Relaxed structures from a DFT study of Mo at the coincidence interface of Ir(111) with β-Si3N4(0001)

They can include metastable forms and reference structures, such as a clean host or a free molecule. Learned potentials proposed many of the starting structures, and made any amorphous part.

A periodic cell (Ir124MoN96Si72), relaxed in r2SCAN with the first 67 atoms held:
293
Lattice="13.5935 0 0 -6.7967 11.7723 0 -0.6622 -0.2067 22.9038" pbc="T T T"
Ir -0.175 1.789 1.442
Ir 5.171 1.795 1.435
Ir 10.735 1.868 1.389
Ir 0.954 4.197 1.37
Ir -2.969 6.338 1.383
Ir -3.002 11.196 1.44
Ir -0.253 11.193 1.434
Ir 9.219 4.051 1.47
Ir 7.773 6.46 1.53
Ir -0.32 6.565 1.455
Ir 2.485 6.605 1.521
Ir 5.256 11.116 1.526
Ir -1.621 4.132 1.635
Ir 3.691 4.161 1.587
Ir 6.486 4.155 1.584
Ir -4.312 8.729 1.578
Ir 1.13 8.877 1.57
Ir 3.842 8.855 1.643
Ir -5.702 11.151 1.582
Ir 2.544 11.29 1.57
Ir 2.469 1.737 1.694
Ir 7.839 1.787 1.68
Ir 5.148 6.513 1.658
Ir 6.515 8.815 1.656
Ir -1.596 8.893 1.679
Si 2.797 -0.15 20.997
N 4.523 0.003 20.964
N 11.264 1.145 21
N 2.027 1.412 20.97
N 6.979 1.462 20.963
Si 5.244 1.575 20.997
N 0.154 5.288 21.009
N 8.917 5.367 21.014
N -2.249 8.92 20.965
N 1.953 9.21 21.017
N 6.962 9.413 21.047
Si -1.275 10.36 20.984
Si -1.239 2.528 21.108
Si 9.57 3.732 21.108
N 4.636 4.958 21.062
Si -1.589 5.54 21.111
Si 5.614 6.447 21.135
Si 2.742 7.613 21.112
Si 5.185 9.518 21.121
N -2.284 3.933 21.216
N 4.514 7.858 21.194
N 8.872 -0.081 22.366
Si 10.645 0.282 22.378
Si 7.887 1.444 22.43
Si 1.595 2.211 22.436
N 4.719 2.359 22.413
N 2.426 3.825 22.381
Si 4.23 4.003 22.446
Si 1.222 5.179 22.379
Si 8.481 6.345 22.387
N 6.786 6.453 22.375
N 2.162 6.594 22.355
N -4.546 8.063 22.375
Si -2.733 8.147 22.429
Si -5.604 9.538 22.435
Si 1.342 10.043 22.408
N -0.333 10.408 22.403
N 4.593 10.528 22.363
N -4.419 10.777 22.409
N -0.151 2.511 22.5
N 9.013 2.805 22.5
N -2.12 6.487 22.5
Ir 11.982 1.025 3.64
Ir 1.072 5.693 3.635
Ir 9.273 5.689 3.65
Ir 3.863 0.971 3.742
Ir 6.496 0.972 3.746
Ir 5.144 3.342 3.748
Ir -4.325 10.397 3.731
Ir 1.105 10.446 3.738
Ir -1.627 10.467 3.742
Ir 1.07 0.988 3.802
Ir 9.278 1.035 3.807
Ir -0.262 3.345 3.79
Ir 2.427 3.342 3.832
Ir 7.903 3.367 3.79
Ir 10.62 3.366 3.811
Ir -1.616 5.697 3.786
Ir 3.776 5.713 3.786
Ir 6.526 5.671 3.769
Ir -2.974 8.036 3.811
Ir -0.251 8.047 3.773
Ir 7.9 8.036 3.776
Ir 2.439 8.077 3.773
Ir 5.173 8.066 3.834
Ir 6.551 10.416 3.81
Ir 3.828 10.461 3.753
Ir 7.907 0.226 5.94
Ir -0.265 9.635 5.945
Ir -0.28 0.204 6.016
Ir 2.433 0.211 5.978
Ir 5.163 0.218 5.994
Ir 10.631 0.204 5.988
Ir -1.627 2.546 5.979
Ir 1.076 2.555 6.009
Ir 3.811 2.556 5.977
Ir 6.543 2.571 5.974
Ir 9.259 2.587 6.003
Ir -2.996 4.939 5.986
Ir -0.247 4.918 5.974
Ir 2.451 4.933 5.971
Ir 5.152 4.907 5.976
Ir 7.88 4.943 5.991
Ir -4.366 7.267 5.956
Ir -1.613 7.26 5.958
Ir 1.124 7.278 5.977
Ir 3.799 7.281 6.015
Ir 6.526 7.271 6.03
Ir -5.713 9.62 6.01
Ir -2.997 9.624 5.96
Ir 2.456 9.639 5.97
Ir 5.184 9.628 6.037
Ir -0.251 6.491 8.141
Ir -1.61 8.827 8.121
Ir 1.071 8.841 8.141
Ir -2.989 11.18 8.133
Ir -0.19 11.253 8.144
Ir 2.483 1.775 8.231
Ir 5.193 1.785 8.179
Ir 7.912 1.798 8.187
Ir 10.636 1.817 8.221
Ir 1.091 4.149 8.201
Ir 3.787 4.12 8.183
Ir 6.538 4.141 8.184
Ir 9.269 4.15 8.224
Ir -1.608 4.151 8.159
Ir -3.054 6.541 8.201
Ir 5.159 6.487 8.193
Ir -4.362 8.833 8.233
Ir 3.804 8.835 8.196
Ir -5.72 11.206 8.227
Ir 2.48 11.202 8.15
Ir -0.277 1.753 8.259
Ir 2.421 6.489 8.342
Ir 7.894 6.531 8.257
Mo 6.522 8.855 8.297
Ir 5.173 11.161 8.325
Ir -1.675 5.83 10.249
Ir -1.496 10.417 10.171
Ir 9.291 0.995 10.326
Ir 2.446 3.337 10.34
Ir -0.294 8.033 10.296
Ir 5.042 7.974 10.341
Ir 3.918 0.913 10.396
Ir 6.711 0.978 10.441
Ir -0.237 3.264 10.415
Ir 5.213 3.289 10.408
Ir 7.942 3.362 10.415
Ir 10.678 3.425 10.422
Ir 6.531 5.687 10.396
Ir 1.161 10.386 10.357
Ir -4.338 10.45 10.355
Ir 11.895 0.945 10.479
Ir 1.167 1.058 10.496
Ir 3.807 5.55 10.479
Ir 9.216 5.797 10.499
Ir 7.829 8.104 10.506
Ir 6.575 10.411 10.495
Ir 0.965 5.627 10.564
Ir -2.929 8.201 10.576
Ir 2.305 7.999 10.668
Ir 3.789 10.354 10.673
N 2.166 9.659 11.969
Si 5.174 1.83 12.413
N 7.005 9.311 12.367
Si -1.433 10.384 12.438
N 4.326 0.198 12.492
N 11.583 1.087 12.509
N 1.694 1.232 12.501
N 6.81 1.34 12.503
Si -1.174 2.575 12.499
Si 9.38 3.761 12.457
N -2.394 3.868 12.509
N 0.154 5.422 12.519
N 8.987 5.414 12.525
Si -1.569 5.522 12.499
Si 5.788 6.308 12.479
Si 3.23 6.899 12.513
N 4.781 7.818 12.496
N -2.335 8.899 12.489
Si 5.241 9.515 12.454
Si -4.203 11.549 12.457
N 4.258 5.4 12.649
Si 1.547 10.221 13.645
N 9.075 0.048 13.684
N -0.244 10.328 13.745
Si 10.861 0.213 13.784
Si 7.955 1.42 13.776
Si 1.465 2.295 13.821
N 2.204 3.909 13.767
N -4.571 7.864 13.829
Si -2.82 8.016 13.849
Si -5.587 9.287 13.816
N 4.712 2.635 13.879
N 8.949 2.872 13.878
Si 3.914 4.186 13.887
Si 1.158 5.336 13.872
Si 8.388 6.247 13.878
N -2.095 6.41 13.906
N 2.24 6.743 13.912
N 4.754 10.357 13.887
N -4.57 10.685 13.912
N -0.236 2.617 13.953
N 6.637 6.319 13.958
N 2.006 9.315 15.142
N 4.52 0.016 15.211
Si -1.229 10.331 15.236
N 11.322 1.05 15.275
N 2.004 1.445 15.277
N 6.993 1.446 15.264
Si 5.233 1.659 15.263
Si -1.261 2.507 15.332
Si 9.52 3.74 15.305
N -2.312 3.927 15.299
N 4.488 5.001 15.335
N 0.183 5.389 15.326
N 8.836 5.364 15.329
Si -1.585 5.549 15.33
Si 5.559 6.409 15.337
Si 2.733 7.691 15.27
N 4.51 7.851 15.26
N -2.266 8.888 15.282
N 6.997 9.285 15.275
Si 5.242 9.472 15.305
Si -4.054 11.599 15.289
Si 1.533 10.16 16.638
N 9.045 0.007 16.669
Si 10.81 0.191 16.703
Si 7.995 1.44 16.693
Si 1.519 2.319 16.713
N 4.75 2.511 16.718
N 9.025 2.885 16.747
N 2.24 3.946 16.726
Si 1.198 5.39 16.735
Si 8.324 6.233 16.744
N 2.217 6.851 16.725
N -4.551 7.857 16.731
Si -2.784 8.043 16.719
Si -5.598 9.289 16.717
N -0.234 10.318 16.67
N 4.745 10.342 16.737
N -4.567 10.74 16.722
N -0.252 2.485 16.761
Si 4.006 4.126 16.754
N -2.059 6.422 16.764
N 6.552 6.405 16.769
N 4.516 0.006 18.115
N 11.32 1.044 18.15
N 2.007 1.447 18.148
N 7.009 1.457 18.138
Si 5.236 1.63 18.143
N -2.265 8.893 18.147
N 2.014 9.295 18.108
Si -1.231 10.343 18.12
Si -4.05 11.595 18.148
Si -1.244 2.493 18.197
Si 9.541 3.745 18.19
N -2.286 3.93 18.218
N 4.527 4.979 18.192
N 0.205 5.396 18.172
N 8.802 5.358 18.177
Si -1.564 5.553 18.2
Si 5.559 6.429 18.21
Si 2.746 7.676 18.172
N 4.511 7.859 18.199
N 6.997 9.315 18.164
Si 5.227 9.481 18.187
N 9.05 0.001 19.613
Si 10.815 0.195 19.586
Si 8.012 1.447 19.57
Si 1.52 2.319 19.583
N -0.253 2.482 19.639
N 4.747 2.496 19.582
N 9.039 2.896 19.636
N 2.253 3.944 19.645
Si 4.035 4.119 19.625
Si 1.201 5.379 19.599
Si 8.32 6.231 19.606
N -2.048 6.416 19.641
N 6.561 6.431 19.636
N 2.248 6.809 19.608
N -4.559 7.859 19.637
Si -2.785 8.034 19.579
Si -5.606 9.312 19.606
Si 1.523 10.143 19.566
N -0.237 10.332 19.555
N 4.727 10.346 19.618
N -4.554 10.737 19.581

A periodic cell (Ir124MoN96Si72), relaxed in r2SCAN with the first 67 atoms held:
293
Lattice="13.5935 0 0 -6.7967 11.7723 0 -0.6622 -0.2067 22.9038" pbc="T T T"
Ir -0.175 1.789 1.442
Ir 5.171 1.795 1.435
Ir 10.735 1.868 1.389
Ir 0.954 4.197 1.37
Ir -2.969 6.338 1.383
Ir -3.002 11.196 1.44
Ir -0.253 11.193 1.434
Ir 9.219 4.051 1.47
Ir 7.773 6.46 1.53
Ir -0.32 6.565 1.455
Ir 2.485 6.605 1.521
Ir 5.256 11.116 1.526
Ir -1.621 4.132 1.635
Ir 3.691 4.161 1.587
Ir 6.486 4.155 1.584
Ir -4.312 8.729 1.578
Ir 1.13 8.877 1.57
Ir 3.842 8.855 1.643
Ir -5.702 11.151 1.582
Ir 2.544 11.29 1.57
Ir 2.469 1.737 1.694
Ir 7.839 1.787 1.68
Ir 5.148 6.513 1.658
Ir 6.515 8.815 1.656
Ir -1.596 8.893 1.679
Si 2.797 -0.15 20.997
N 4.523 0.003 20.964
N 11.264 1.145 21
N 2.027 1.412 20.97
N 6.979 1.462 20.963
Si 5.244 1.575 20.997
N 0.154 5.288 21.009
N 8.917 5.367 21.014
N -2.249 8.92 20.965
N 1.953 9.21 21.017
N 6.962 9.413 21.047
Si -1.275 10.36 20.984
Si -1.239 2.528 21.108
Si 9.57 3.732 21.108
N 4.636 4.958 21.062
Si -1.589 5.54 21.111
Si 5.614 6.447 21.135
Si 2.742 7.613 21.112
Si 5.185 9.518 21.121
N -2.284 3.933 21.216
N 4.514 7.858 21.194
N 8.872 -0.081 22.366
Si 10.645 0.282 22.378
Si 7.887 1.444 22.43
Si 1.595 2.211 22.436
N 4.719 2.359 22.413
N 2.426 3.825 22.381
Si 4.23 4.003 22.446
Si 1.222 5.179 22.379
Si 8.481 6.345 22.387
N 6.786 6.453 22.375
N 2.162 6.594 22.355
N -4.546 8.063 22.375
Si -2.733 8.147 22.429
Si -5.604 9.538 22.435
Si 1.342 10.043 22.408
N -0.333 10.408 22.403
N 4.593 10.528 22.363
N -4.419 10.777 22.409
N -0.151 2.511 22.5
N 9.013 2.805 22.5
N -2.12 6.487 22.5
Ir 11.977 1.027 3.639
Ir 1.069 5.693 3.636
Ir 9.271 5.684 3.648
Ir 3.865 0.975 3.743
Ir 6.5 0.974 3.749
Ir 5.136 3.35 3.738
Ir -4.334 10.394 3.745
Ir 1.103 10.436 3.722
Ir -1.624 10.47 3.742
Ir 1.069 0.992 3.8
Ir 9.274 1.036 3.813
Ir -0.264 3.344 3.792
Ir 2.425 3.344 3.831
Ir 7.902 3.364 3.794
Ir 10.62 3.365 3.795
Ir -1.619 5.696 3.788
Ir 3.77 5.711 3.783
Ir 6.527 5.683 3.791
Ir -2.971 8.033 3.809
Ir -0.25 8.045 3.772
Ir 7.905 8.03 3.769
Ir 2.435 8.077 3.774
Ir 5.168 8.064 3.824
Ir 6.551 10.421 3.804
Ir 3.837 10.457 3.766
Ir 7.907 0.231 5.95
Ir -0.283 0.207 6.014
Ir 2.437 0.214 5.975
Ir 5.17 0.223 5.995
Ir 10.629 0.206 5.989
Ir -1.633 2.547 5.981
Ir 1.077 2.558 6.006
Ir 3.81 2.558 5.987
Ir 6.545 2.563 5.982
Ir 9.247 2.581 6.03
Ir -2.996 4.933 5.988
Ir -0.251 4.917 5.974
Ir 2.449 4.931 5.972
Ir 5.151 4.902 5.977
Ir 7.883 4.937 5.991
Ir -4.365 7.265 5.953
Ir -1.612 7.258 5.956
Ir 1.118 7.281 5.979
Ir 3.792 7.281 6.001
Ir 6.523 7.265 6.016
Ir -5.697 9.628 5.982
Ir -2.991 9.627 5.954
Ir -0.267 9.638 5.953
Ir 2.451 9.643 5.973
Ir 5.177 9.633 6.023
Ir -0.255 6.493 8.141
Ir -1.639 8.812 8.123
Ir 1.086 8.85 8.144
Ir -2.986 11.185 8.128
Ir 2.467 11.223 8.146
Ir -0.185 11.277 8.15
Ir 2.447 1.757 8.235
Ir 5.201 1.784 8.182
Ir 10.632 1.794 8.22
Ir -1.615 4.146 8.162
Ir 3.795 4.136 8.18
Ir 6.54 4.121 8.176
Ir 1.09 4.151 8.2
Ir 9.256 4.159 8.223
Ir 5.132 6.487 8.18
Ir -3.044 6.555 8.203
Ir -4.356 8.831 8.229
Ir 3.796 8.822 8.19
Ir 6.512 8.845 8.227
Ir -5.718 11.215 8.223
Ir -0.255 1.759 8.258
Mo 7.922 1.813 8.291
Ir 2.411 6.489 8.344
Ir 7.901 6.519 8.254
Ir 5.165 11.173 8.323
Ir -1.505 10.409 10.167
Ir 2.449 3.338 10.334
Ir -1.676 5.828 10.251
Ir -0.29 8.036 10.293
Ir 5.073 7.995 10.335
Ir -4.336 10.454 10.346
Ir 3.912 0.914 10.398
Ir 6.687 0.956 10.434
Ir 9.29 1.009 10.363
Ir -0.241 3.267 10.41
Ir 5.208 3.295 10.415
Ir 7.918 3.364 10.423
Ir 10.669 3.426 10.435
Ir 6.513 5.703 10.376
Ir 1.154 10.393 10.365
Ir 11.905 0.937 10.478
Ir 1.163 1.049 10.511
Ir 3.806 5.554 10.478
Ir 9.202 5.798 10.492
Ir 7.84 8.106 10.484
Ir 6.574 10.419 10.498
Ir 0.964 5.627 10.564
Ir -2.945 8.199 10.586
Ir 2.307 8.002 10.663
Ir 3.788 10.348 10.663
N 2.168 9.658 11.968
Si 5.178 1.841 12.412
N 7.012 9.308 12.362
Si 5.248 9.52 12.444
Si -1.43 10.38 12.435
N 4.337 0.199 12.493
N 11.569 1.095 12.506
N 1.704 1.232 12.505
N 6.825 1.378 12.496
Si -1.161 2.569 12.497
Si 9.431 3.745 12.482
N -2.368 3.872 12.52
N 0.164 5.426 12.52
N 8.961 5.376 12.517
Si -1.554 5.528 12.499
Si 5.787 6.306 12.471
Si 3.228 6.901 12.507
N 4.781 7.82 12.472
N -2.333 8.895 12.489
Si -4.193 11.546 12.456
N 4.257 5.402 12.648
Si 1.549 10.22 13.642
N 9.075 0.048 13.68
N -0.242 10.33 13.743
Si 10.862 0.213 13.782
Si 7.96 1.423 13.778
Si 1.472 2.295 13.825
N 2.207 3.91 13.77
N -4.569 7.85 13.823
Si -2.819 8.011 13.849
Si -5.581 9.279 13.811
N 4.712 2.635 13.881
N 8.972 2.862 13.89
Si 3.917 4.188 13.887
Si 1.163 5.336 13.873
Si 8.385 6.233 13.873
N -2.094 6.406 13.905
N 2.243 6.744 13.911
N 4.759 10.358 13.881
N -4.563 10.679 13.91
N -0.229 2.609 13.953
N 6.636 6.317 13.952
N 2.008 9.315 15.14
N 4.523 0.015 15.212
Si -1.228 10.33 15.234
N 11.325 1.048 15.275
N 2.009 1.443 15.279
N 6.996 1.448 15.263
Si 5.234 1.659 15.264
Si -1.256 2.504 15.332
Si 9.528 3.737 15.315
N -2.305 3.926 15.303
N 4.49 5.002 15.335
N 0.187 5.389 15.325
N 8.836 5.358 15.328
Si -1.581 5.547 15.331
Si 5.56 6.409 15.333
Si 2.736 7.692 15.268
N 4.514 7.852 15.252
N -2.265 8.886 15.281
N 7.002 9.283 15.271
Si 5.246 9.472 15.299
Si -4.051 11.596 15.288
Si 1.534 10.159 16.637
N 9.047 0.006 16.668
Si 10.813 0.19 16.702
Si 7.997 1.438 16.694
Si 1.522 2.317 16.715
N 4.752 2.51 16.718
N 2.242 3.945 16.727
Si 1.201 5.389 16.735
Si 8.326 6.232 16.742
N 2.22 6.851 16.723
N -4.549 7.855 16.729
Si -2.783 8.042 16.719
Si -5.596 9.287 16.715
N -0.233 10.317 16.669
N 4.748 10.341 16.733
N -4.565 10.738 16.721
N -0.249 2.483 16.762
N 9.029 2.882 16.752
Si 4.008 4.126 16.753
N -2.057 6.421 16.764
N 6.553 6.405 16.766
N 4.518 0.006 18.115
N 11.322 1.043 18.149
N 2.009 1.446 18.149
N 7.011 1.456 18.138
Si 5.237 1.629 18.143
N -2.264 8.893 18.146
N 2.015 9.295 18.108
Si -1.23 10.343 18.119
Si -4.048 11.594 18.148
Si -1.243 2.491 18.197
Si 9.543 3.744 18.193
N -2.285 3.929 18.219
N 4.529 4.979 18.191
N 0.206 5.396 18.172
N 8.803 5.358 18.177
Si -1.563 5.552 18.201
Si 5.56 6.429 18.208
Si 2.747 7.676 18.171
N 4.512 7.859 18.197
N 6.999 9.314 18.163
Si 5.228 9.48 18.185
N 9.051 0 19.612
Si 10.816 0.194 19.585
Si 8.012 1.446 19.571
Si 1.52 2.319 19.583
N -0.252 2.481 19.639
N 4.747 2.496 19.581
N 9.04 2.896 19.637
N 2.254 3.944 19.644
Si 4.036 4.119 19.625
Si 1.202 5.379 19.599
Si 8.32 6.231 19.605
N -2.048 6.415 19.641
N 6.561 6.431 19.635
N 2.249 6.809 19.607
N -4.559 7.859 19.637
Si -2.785 8.034 19.579
Si -5.606 9.312 19.606
Si 1.523 10.142 19.565
N -0.236 10.331 19.555
N 4.728 10.345 19.616
N -4.553 10.737 19.581

A periodic cell (Ir124MoN96Si72), relaxed in r2SCAN with the first 67 atoms held:
293
Lattice="13.5935 0 0 -6.7967 11.7723 0 -0.6622 -0.2067 22.9038" pbc="T T T"
Ir -0.175 1.789 1.442
Ir 5.171 1.795 1.435
Ir 10.735 1.868 1.389
Ir 0.954 4.197 1.37
Ir -2.969 6.338 1.383
Ir -3.002 11.196 1.44
Ir -0.253 11.193 1.434
Ir 9.219 4.051 1.47
Ir 7.773 6.46 1.53
Ir -0.32 6.565 1.455
Ir 2.485 6.605 1.521
Ir 5.256 11.116 1.526
Ir -1.621 4.132 1.635
Ir 3.691 4.161 1.587
Ir 6.486 4.155 1.584
Ir -4.312 8.729 1.578
Ir 1.13 8.877 1.57
Ir 3.842 8.855 1.643
Ir -5.702 11.151 1.582
Ir 2.544 11.29 1.57
Ir 2.469 1.737 1.694
Ir 7.839 1.787 1.68
Ir 5.148 6.513 1.658
Ir 6.515 8.815 1.656
Ir -1.596 8.893 1.679
Si 2.797 -0.15 20.997
N 4.523 0.003 20.964
N 11.264 1.145 21
N 2.027 1.412 20.97
N 6.979 1.462 20.963
Si 5.244 1.575 20.997
N 0.154 5.288 21.009
N 8.917 5.367 21.014
N -2.249 8.92 20.965
N 1.953 9.21 21.017
N 6.962 9.413 21.047
Si -1.275 10.36 20.984
Si -1.239 2.528 21.108
Si 9.57 3.732 21.108
N 4.636 4.958 21.062
Si -1.589 5.54 21.111
Si 5.614 6.447 21.135
Si 2.742 7.613 21.112
Si 5.185 9.518 21.121
N -2.284 3.933 21.216
N 4.514 7.858 21.194
N 8.872 -0.081 22.366
Si 10.645 0.282 22.378
Si 7.887 1.444 22.43
Si 1.595 2.211 22.436
N 4.719 2.359 22.413
N 2.426 3.825 22.381
Si 4.23 4.003 22.446
Si 1.222 5.179 22.379
Si 8.481 6.345 22.387
N 6.786 6.453 22.375
N 2.162 6.594 22.355
N -4.546 8.063 22.375
Si -2.733 8.147 22.429
Si -5.604 9.538 22.435
Si 1.342 10.043 22.408
N -0.333 10.408 22.403
N 4.593 10.528 22.363
N -4.419 10.777 22.409
N -0.151 2.511 22.5
N 9.013 2.805 22.5
N -2.12 6.487 22.5
Ir 11.985 1.024 3.637
Ir 1.076 5.69 3.634
Ir 9.281 5.683 3.644
Ir 3.869 0.971 3.736
Ir 6.5 0.973 3.741
Ir 5.149 3.341 3.749
Ir -4.328 10.391 3.742
Ir 1.113 10.441 3.741
Ir -1.616 10.469 3.733
Ir 1.071 0.989 3.8
Ir 9.282 1.034 3.805
Ir -0.254 3.34 3.787
Ir 2.432 3.339 3.833
Ir 7.912 3.362 3.785
Ir 10.629 3.36 3.812
Ir -1.608 5.694 3.786
Ir 3.777 5.71 3.785
Ir 6.53 5.673 3.779
Ir -2.963 8.029 3.803
Ir -0.246 8.044 3.772
Ir 7.91 8.029 3.765
Ir 2.441 8.075 3.77
Ir 5.172 8.064 3.829
Ir 6.555 10.419 3.809
Ir 3.841 10.451 3.761
Ir 2.461 0.212 5.95
Ir 7.914 0.222 5.936
Ir -4.353 7.264 5.941
Ir -2.982 9.625 5.949
Ir -0.256 9.631 5.948
Ir -0.266 0.194 6.026
Ir 5.18 0.217 5.983
Ir 10.632 0.207 5.968
Ir -1.613 2.536 5.981
Ir 1.087 2.546 6.015
Ir 3.817 2.551 5.98
Ir 6.554 2.563 5.973
Ir 9.271 2.58 6.005
Ir -2.982 4.928 5.982
Ir -0.236 4.909 5.971
Ir 2.459 4.926 5.975
Ir 5.157 4.898 5.976
Ir 7.892 4.933 5.987
Ir 6.537 7.241 5.98
Ir -1.599 7.254 5.954
Ir 1.134 7.271 5.974
Ir 3.811 7.276 6.014
Ir -5.691 9.625 5.984
Ir 2.469 9.634 5.973
Ir 5.191 9.627 6.024
Ir -0.238 6.484 8.137
Ir -1.618 8.816 8.114
Ir 1.104 8.836 8.141
Ir -2.967 11.179 8.122
Ir -0.178 11.247 8.14
Ir 2.479 1.738 8.228
Ir 5.197 1.777 8.177
Ir 7.927 1.786 8.194
Ir 10.656 1.78 8.223
Ir -1.597 4.135 8.159
Ir 1.102 4.135 8.207
Ir 3.804 4.13 8.184
Ir 6.55 4.127 8.185
Ir 9.273 4.145 8.216
Ir -3.026 6.523 8.187
Ir 5.17 6.469 8.193
Ir 7.913 6.494 8.204
Ir -4.32 8.825 8.189
Ir 3.802 8.827 8.197
Ir 2.494 11.2 8.155
Ir -0.267 1.751 8.261
Ir 2.43 6.481 8.343
Ir 6.526 8.866 8.277
Ir 5.177 11.148 8.344
Ir -5.726 11.198 8.268
Ir -1.658 5.818 10.243
Ir -1.465 10.402 10.174
Ir 9.311 0.986 10.335
Ir 2.467 3.334 10.346
Ir -0.271 8.023 10.289
Ir 7.937 8.052 10.345
Ir 3.931 0.897 10.383
Ir 6.721 0.974 10.444
Ir -0.231 3.257 10.42
Ir 5.213 3.279 10.401
Ir 7.96 3.353 10.418
Ir 10.689 3.421 10.418
Ir 6.548 5.691 10.392
Ir 5.105 7.999 10.353
Ir -4.317 10.423 10.355
Ir 1.161 10.382 10.353
Ir 11.936 0.91 10.512
Ir 1.158 1.027 10.508
Ir 3.808 5.54 10.477
Ir 9.231 5.762 10.502
Mo 6.643 10.348 10.497
Ir 0.98 5.622 10.588
Ir -2.918 8.203 10.585
Ir 2.332 7.999 10.658
Ir 3.822 10.348 10.693
N 2.157 9.662 11.973
Si 5.154 1.839 12.412
Si -1.446 10.395 12.44
N 4.314 0.202 12.483
N 11.556 1.089 12.533
N 1.704 1.257 12.498
N 6.79 1.35 12.501
Si -1.192 2.576 12.503
Si 9.364 3.766 12.458
N -2.41 3.872 12.507
N 0.134 5.433 12.526
N 8.983 5.423 12.531
Si -1.592 5.534 12.5
Si 5.775 6.309 12.469
Si 3.219 6.9 12.512
N 4.775 7.83 12.497
N -2.349 8.91 12.487
Si 5.119 9.554 12.534
N 6.856 9.633 12.459
Si -4.215 11.555 12.456
N 4.245 5.404 12.644
Si 1.528 10.229 13.65
N 9.035 0.067 13.69
N -0.263 10.336 13.748
Si 10.809 0.238 13.814
Si 7.927 1.436 13.779
Si 1.452 2.307 13.824
N 2.187 3.922 13.773
N -4.635 7.907 13.789
Si -2.868 8.04 13.842
Si -5.664 9.349 13.815
N 4.692 2.642 13.879
N 8.929 2.884 13.88
Si 3.898 4.195 13.889
Si 1.141 5.347 13.875
Si 8.363 6.27 13.868
N -2.129 6.429 13.903
N 2.228 6.751 13.911
N -4.581 10.702 13.916
N -0.251 2.62 13.956
N 6.614 6.328 13.953
N 4.614 10.361 13.965
N 1.974 9.317 15.147
N 4.504 0.027 15.213
Si -1.25 10.339 15.236
N 11.295 1.073 15.294
N 1.991 1.457 15.279
N 6.972 1.462 15.267
Si 5.213 1.67 15.266
Si -1.278 2.523 15.338
Si 9.502 3.757 15.303
N -2.328 3.944 15.296
N 4.473 5.009 15.336
N 0.164 5.404 15.327
N 8.82 5.386 15.321
Si -1.606 5.568 15.327
Si 5.54 6.419 15.337
Si 2.711 7.699 15.272
N 4.488 7.858 15.27
N -2.298 8.902 15.279
N 6.956 9.319 15.292
Si 5.197 9.486 15.341
Si -4.068 11.611 15.291
Si 1.513 10.166 16.64
N 9.026 0.015 16.672
Si 10.789 0.204 16.719
Si 7.979 1.452 16.692
Si 1.505 2.328 16.716
N 4.733 2.519 16.721
N 9.009 2.899 16.744
N 2.225 3.956 16.728
Si 1.182 5.398 16.735
Si 8.308 6.245 16.741
N 2.202 6.856 16.727
N -4.571 7.87 16.723
Si -2.804 8.055 16.718
Si -5.619 9.304 16.719
N -0.253 10.323 16.67
N -4.582 10.751 16.723
N -0.265 2.495 16.764
Si 3.991 4.135 16.756
N -2.075 6.435 16.766
N 6.537 6.414 16.767
N 4.719 10.355 16.77
N 4.506 0.013 18.116
N 1.998 1.454 18.148
N 6.999 1.465 18.139
Si 5.226 1.636 18.144
N -2.278 8.9 18.148
N 2.001 9.299 18.108
Si -1.244 10.349 18.121
Si -4.06 11.602 18.148
N 11.308 1.055 18.16
Si -1.254 2.501 18.201
Si 9.531 3.753 18.188
N -2.296 3.938 18.217
N 4.518 4.985 18.193
N 0.194 5.402 18.174
N 8.793 5.367 18.173
Si -1.575 5.561 18.199
Si 5.549 6.434 18.211
Si 2.736 7.681 18.172
N 4.502 7.864 18.205
N 6.987 9.322 18.172
Si 5.217 9.486 18.203
N 9.044 0.003 19.613
Si 10.808 0.198 19.591
Si 8.007 1.451 19.569
Si 1.516 2.322 19.585
N -0.257 2.486 19.639
N 4.742 2.499 19.584
N 9.034 2.901 19.634
N 2.249 3.947 19.646
Si 4.031 4.121 19.627
Si 1.196 5.382 19.598
Si 8.316 6.233 19.606
N -2.053 6.419 19.643
N 6.557 6.433 19.635
N 2.243 6.811 19.608
N -4.563 7.862 19.637
Si -2.79 8.036 19.58
Si -5.609 9.315 19.607
Si 1.517 10.145 19.567
N -0.242 10.334 19.554
N 4.72 10.35 19.629
N -4.558 10.74 19.581
